Calculated properties

Formula & Space group & Theory & Remark & Highest optical phonon frequency at Γ [1/cm] \\
\hline
Mn2Fe5Al & I4/mmm, No. 139 & DFT (PBEsol) & without LO-TO splitting & 377 \\
Y2Ge5 & Pmmn, No. 59 & PET-OMat-S (machine-learned potential) & without LO-TO splitting & 245 \\